First-principles data

* elementary step CH2CHCH(CH2)O* + * → CH2CHCHCH2* + O* on Mo(110): rev-vdW-DF2 (remark: this method missed its lab check) transition-state energy relative to the adsorbed reactant 0.08 eV
* reaction Ru(cymene)(chd)* → Ru(cyclo[C(C(CH3)2)CHCHC(CH3)CHCH])(chd)* + H* on Ru(0001) precovered with 5.0 H per nm², 1.59 nm² cell, chd: 1,3-cyclohexadiene, cymene: p-cymene: rev-vdW-DF2 (remark: this method missed its lab check on clean surfaces' barriers; the search may have missed a lower arrangement of the layer) transition-state energy relative to the adsorbed reactant 0.29 eV, ΔΔE_TS (covered − clean, each vs. gas phase) 0.16 eV
* CH4* → CH3* + H* on Rh(111) at a CH3 precoverage of 6.0 nm⁻², 1.01 nm² cell: optB88-vdW//rev-vdW-DF2 (remark: the same calculation in rev-vdW-DF2 missed its lab check on clean surfaces' barriers; the search may have missed a lower arrangement of the layer) transition-state energy relative to the adsorbed reactant 0.69 eV, reverse activation barrier from the separately adsorbed products 0.43 eV, energy of the activated complex relative to the reactant in the gas phase 0.46 eV, ΔΔE_TS (covered − clean, each vs. gas phase) -0.07 eV
* SiHF* decomposition to SiF* + H* on the Si termination of C49-TiSi2(021) in the a < c < b cell setting: RPBE//rev-vdW-DF2 transition-state energy relative to the adsorbed reactant 0.34 eV
* the reaction SiF(CH3)2* → SiFCH3* + CH3* on Ir(111): rev-vdW-DF2 (remark: this method missed its lab check) transition-state energy relative to the adsorbed reactant 0.28 eV
* the reaction SiBrI* → SiBr* + I* on Si-terminated hexagonal MoSi2(10-11): optB88-vdW//rev-vdW-DF2 (remark: the same calculation in rev-vdW-DF2 missed its lab check; the surface itself rearranges; the saddle has no imaginary mode on a rigid slab; the barrier may be too low, as DFT didn't follow the whole path) transition-state energy relative to the adsorbed reactant 0.37 eV